crystal; case; method; shortest bond length O-Mg [Å]; longest bond length O-Mg [Å]; bond length O-O (to the adsorbate) [Å]
bare MgO(100); "surface O atom (bonded to 5 Mg, and to O of the adsorbate; 0.1 Å below the adsorbate-free surface's top heavy atom) beside adsorbed atomic O, coverage 0.71 per nm²"; r2SCAN+rVV10; 2.05; 2.32; 1.51